Task: estimate the PET-OMat-S (machine-learned potential) result for the point defect Al_B (site 3 of 3) in orthorhombic Hf2B3 (space group Cmcm) (1 out of 30).
Answer: substitution energy 2.41 eV